Calculated properties

Within r2SCAN, Al₄ErNi (space group Cmcm) is found to have a reflectance at 450 nm of 59 %, a reflectance at 550 nm of 58 %, a reflectance at 633 nm of 57 % and a reflectance at 650 nm of 57 %. In₂Pd₆Te (space group P6̄2m) was studied in r2SCAN, where its reflectance at 450 nm equals 49 %, its reflectance at 550 nm equals 62 %, its reflectance at 633 nm equals 65 % and its reflectance at 650 nm equals 64 %. Ca₂Cu₂PSb (space group P6̄m2) was studied in r2SCAN, where its reflectance at 450 nm equals 48 %, its reflectance at 550 nm equals 51 %, its reflectance at 633 nm equals 49 % and its reflectance at 650 nm equals 48 %. Within r2SCAN, IrNbTa₂ (space group Fm3̄m) is found to have a reflectance at 450 nm of 61 %, a reflectance at 550 nm of 64 %, a reflectance at 633 nm of 69 % and a reflectance at 650 nm of 70 %.